DFT results

Q: What does DFT-PBEsol give for a neutral Se vacancy in CdHgSSe (R3m) (28-atom cell)?
A: The calculated largest energy gap near the Fermi level is 0.993 eV and the calculated electronic gap between occupied and empty levels is 0.993 eV.

Q: What does HSEsol give for a neutral vacant gallium site (VGa) in GaIn₂YN₄ (Cm) (32-atom supercell) (remark: doubtful)?
A: The calculated largest energy gap near the Fermi level is 1.044 eV.

When undoped CaS (cubic, Fm-3m) is measured, the band gap is 4.52 eV (single crystal, indirect, optical absorption).
Q: What does HSE06@PBE give for arsenic replacing sulfur (AsS) in CaS (R3̄m) (+1.2% biaxial strain in the (111) plane, 1/16 doping)?
A: The calculated largest energy gap near the Fermi level is 1.922 eV, the calculated electronic gap between occupied and empty levels is 0.906 eV, the net spin magnetic moment per cell is 1 μB and the maximum local spin moment is 0.247 μB.

Q: What does HSEsol give for a neutral Al interstitial in GaAlN2 (P3m1) (under +1.6% of biaxial strain in the (0001) plane, 32-atom cell)?
A: The calculated largest energy gap near the Fermi level is 1.310 eV and the calculated electronic gap between occupied and empty levels is 0.000 eV.